Computed values

A surface Al atom (bonded to 5 O; 0.6 Å below the adsorbate-free surface's top heavy atom) beside reacted ZnEt2 (split into C2H5Zn (on O) and C2H5 (on Al)) on clean (0001)-oriented α-Al$_2$O$_3$ surface (adsorption density 0.73 nm⁻²) was studied in PBEsol ΔSCF on r²SCAN+rVV10 geometries (remark: its lab check passed, but had no case like this; its calibration, in a metal, may not carry over; other products may be lower), where its core-level Al 2p3/2 binding energy (from the vacuum level of the adsorbate-free surface, calibrated to one measured line) equals 78.39 eV.
Within PBEsol ΔSCF on r²SCAN+rVV10 geometries, a surface Al atom (bonded to 6 Ni and 4 Al, and to Cl of the adsorbate; level with the adsorbate-free surface's top heavy atom; one of 2 alike) beside reacted SOCl2 (split into OS (on Al and Ni) and 2 × Cl (on Al and Ni)) on clean NiAl(110) slab (adsorption density 1.08 nm⁻²) (remark: its lab check passed, but had no case like this; its calibration, in a metal, may not carry over; other products may be lower) is found to have a core-level Al 2p3/2 binding energy (from the Fermi level, calibrated to one measured line) of 72.63 eV.